Simulation summary

We ran r2SCAN on a (100)-oriented tetragonal Pt₃LaSb surface (I4mm) (6.2 Å thick film) and found that its surface formation energy is 1.06 J/m².

When a (110)-oriented tetragonal AuCsC₂ surface (P4/mmm) (6.7 Å thick film) is calculated with optB88-vdW (remark: doubtful: it includes the strain energy of another functional's geometry), the surface formation energy is 0.22 J/m².